Computed values

| crystal | space group | system | functional | average outward movement of the atoms coordinating the defect site [Å] | largest displacement magnitude among host-lattice atoms [Å] |
|---|---|---|---|---|---|
| tetragonal Y₂MnNi₄P₃ | P4̄m2, #115 | V_P× (4-fold site), 40-atom supercell | DFT (r2SCAN) | 0.274 | 0.279 |